DFT results

According to r2SCAN meta-GGA, Ir2CuB in Cmcm, orthorhombic (slab: large) has a *H2O adsorption energy ΔE from r2SCAN of -0.59 eV.
According to r2SCAN meta-GGA, the (111) surface of Ni12Zn4B in Im-3m, cubic (slab: large) has a *H2O adsorption energy ΔE from r2SCAN of -0.51 eV, a *NH3 adsorption energy ΔE from r2SCAN of -1.25 eV and a r2SCAN adsorption energy difference (H2O minus NH3) of 0.74 eV.
At the r2SCAN meta-GGA level, the (11-20) surface of gamma-MoC (slab: large) shows a *H2O adsorption energy ΔE from r2SCAN of -1.16 eV, a *NH3 adsorption energy ΔE from r2SCAN of -1.40 eV and a r2SCAN adsorption energy difference (H2O minus NH3) of 0.24 eV.
According to r2SCAN meta-GGA, the (31-1) surface of Co24OsPt23 in Cm, monoclinic (slab: large) has a *H2O adsorption energy ΔE from r2SCAN of -0.54 eV, a *NH3 adsorption energy ΔE from r2SCAN of -1.34 eV and a r2SCAN adsorption energy difference (H2O minus NH3) of 0.80 eV.
According to r2SCAN meta-GGA, the (001) surface of DyOCl in P4/nmm, tetragonal has a *H2O adsorption energy ΔE from r2SCAN of -0.60 eV.
At the r2SCAN meta-GGA level, the (201) surface of Ni4IrPd3 in P4/mmm, tetragonal (slab: large) shows a *H2O adsorption energy ΔE from r2SCAN of -0.53 eV, a *NH3 adsorption energy ΔE from r2SCAN of -0.95 eV and a r2SCAN adsorption energy difference (H2O minus NH3) of 0.42 eV.
At the r2SCAN meta-GGA level, the (001) surface of Ni3Pt7B in Cmcm, orthorhombic (slab: large) shows a *H2O adsorption energy ΔE from r2SCAN of -0.45 eV.
According to r2SCAN meta-GGA, the (0001) surface of Ru2Ir2Cu in P-3m1, trigonal (slab: large) has a *H2O adsorption energy ΔE from r2SCAN of -0.44 eV.
According to r2SCAN meta-GGA, the (100) surface of ZnPt2Ru3O12 in Cmm2 has a *H2O adsorption energy ΔE from r2SCAN of -1.31 eV, a *NH3 adsorption energy ΔE from r2SCAN of -2.17 eV and a r2SCAN adsorption energy difference (H2O minus NH3) of 0.86 eV.
According to r2SCAN meta-GGA, the (0001) surface of IrCu in P63/mmc, hexagonal (slab: large) has a *H2O adsorption energy ΔE from r2SCAN of -0.70 eV, a *NH3 adsorption energy ΔE from r2SCAN of -1.38 eV and a r2SCAN adsorption energy difference (H2O minus NH3) of 0.68 eV.
According to r2SCAN meta-GGA, Ir7Si4 in R-3m (slab: large) (remark: −0.68 eV and −0.50 eV on other faces) has a *H2O adsorption energy ΔE from r2SCAN of -0.83 eV.
At the r2SCAN meta-GGA level, the (001) surface of Co10Pt20BP4 in P4/m, tetragonal (slab: large) shows a *H2O adsorption energy ΔE from r2SCAN of -0.28 eV.